[PBEsol on HSE06 geometries] rutile stannic oxide (P4_2/mnm, no. 136), Ca on the Sn site, charge 0, spin 1, about C2v symmetry, nucleus: Sn with 6 O at 2.06 to 2.07 Å, 3.63 Å from the atom with the most spin, mean of 2 alike (remark: the isotropic part lacks core polarization): isotropic ¹¹⁹Sn hyperfine coupling a = 15.8 MHz, axial ¹¹⁹Sn hyperfine coupling b (A∥ = a + 2b) = -0.20 MHz
[DD-PBE0 on HSE06 geometries] bixbyite indium sesquioxide, N on the O site neighboring Sn on the In site, charge +1, spin 1/2, on the In site with 6 O at a mean 2.18 Å, about C1 symmetry, nucleus: Sn with 5 O at 2.07 to 2.11 Å and 1 N at 2.12 Å, part of the defect, 2.12 Å from the atom with the most spin (remark: the isotropic part lacks core polarization): isotropic ¹¹⁹Sn hyperfine coupling a = 342 MHz, axial ¹¹⁹Sn hyperfine coupling b (A∥ = a + 2b) = 7.98 MHz